According to PBE, a zirconium substitutional on gallium in rhombohedral GaAl3O6 (R3, #146) (substitution level 1/4) (remark: doubtful: the moment doesn't fit the electron count, so bands are partly filled on this k-mesh) has a M_tot per cell of 0.639 Bohr magnetons and a maximum atom-resolved spin moment of 0.428 Bohr magnetons. At the LDA level, a neutral arsenic monovacancy in orthorhombic GaInPAs (Pmm2, #25) (32-atom supercell) (remark: doubtful: the moment doesn't fit the electron count, so bands are partly filled on this k-mesh) shows a M_tot per cell of 0.648 Bohr magnetons and a maximum atom-resolved spin moment of 0.136 Bohr magnetons. At the r2SCAN+D3(BJ)-ATM level, a neutral indium monovacancy (next to 1 Ga and 3 S) in trigonal GaInSSe (P3m1, #156) (32-atom supercell) (remark: doubtful) shows a M_tot per cell of 0.981 Bohr magnetons. At the optB88-vdW level, a neutral germanium monovacancy (site 2 of 2) in monoclinic Ge3Si3N8 (C2, #5) (28-atom supercell) shows a M_tot per cell of 4 Bohr magnetons and a maximum atom-resolved spin moment of 0.580 Bohr magnetons. At the r2SCAN+rVV10 level, a zinc substitutional on manganese in triclinic AlMnO3 (P-1, #2) (substitution level 1/6) shows a M_tot per cell of 3 Bohr magnetons and a maximum atom-resolved spin moment of 3.252 Bohr magnetons. According to PBE+D3(BJ), a selenium substitutional on iodine (site 1 of 2) in 4H-cadmium iodide (substitution level 1/16) (remark: doubtful) has a M_tot per cell of 1 Bohr magnetons. At the HSE06 level, a neutral phosphorus antisite on the aluminum site (next to 1 As and 3 Sb) in trigonal Al6As2PSb3 (P31m, #157) (36-atom supercell) (remark: doubtful) shows a M_tot per cell of 0.000 Bohr magnetons. At the LDA level, a neutral Pb-on-Bi antisite (site 2 of 2) in PbBi2ZrO6 (R3) (30-atom cell) (remark: doubtful: the moment doesn't fit the electron count, so bands are partly filled on this k-mesh) shows a M_tot per cell of 0.875 Bohr magnetons and a maximum atom-resolved spin moment of 0.186 Bohr magnetons. According to LDA, a phosphorus substitutional on oxygen in rutile germania ((001)-oriented, in-plane biaxial strain of -2%, 1 of 16 sites doped) has a M_tot per cell of 0.999 Bohr magnetons and a maximum atom-resolved spin moment of 0.574 Bohr magnetons. At the PBE level, an oxygen substitutional on hydrogen in hexagonal LaH2F (P6/mmm, #191) (doped with 12.5% oxygen) (remark: doubtful) shows a M_tot per cell of 0.125 Bohr magnetons and a maximum atom-resolved spin moment of 0.048 Bohr magnetons. According to PBEsol, a sulfur substitutional on nitrogen (next to 6 Al) in cubic GaAl3N4 (Pm-3m, #221) (substitution level 1/16) (remark: doubtful) has a M_tot per cell of 0.344 Bohr magnetons and a maximum atom-resolved spin moment of 0.017 Bohr magnetons. According to rev-vdW-DF2, a manganese substitutional on tin (site 3 of 4) in trigonal SnGe (P3m1, #156) (substitution level 1/16) (remark: doubtful: the moment doesn't fit the electron count, so bands are partly filled on this k-mesh) has a M_tot per cell of 4.555 Bohr magnetons and a maximum atom-resolved spin moment of 3.671 Bohr magnetons. According to WC, a neutral lithium monovacancy (site 1 of 2) in monoclinic Li3PS2Se2 (C2, #5) (32-atom supercell) has a M_tot per cell of 1 Bohr magnetons and a maximum atom-resolved spin moment of 0.165 Bohr magnetons. According to r2SCAN+rVV10, a germanium substitutional on phosphorus (next to 3 Ba and 6 Li) in trigonal BaLiP (P31m, #157) (substitution level 1/9) has a M_tot per cell of 0.926 Bohr magnetons and a maximum atom-resolved spin moment of 0.247 Bohr magnetons. According to LDA, a neutral hydrogen monovacancy in tetragonal sodium borohydride (P42/nmc, #137) (24-atom supercell) has a M_tot per cell of 1 Bohr magnetons and a maximum atom-resolved spin moment of 0.519 Bohr magnetons. At the PBEsol0 level, a neutral selenium antisite on the tungsten site in trigonal MoWSSe3 (P3m1, #156) ((0001)-oriented, in-plane biaxial strain of -2%, supercell size 24 atoms) (remark: doubtful) shows a M_tot per cell of 0.500 Bohr magnetons and a maximum atom-resolved spin moment of 0.183 Bohr magnetons.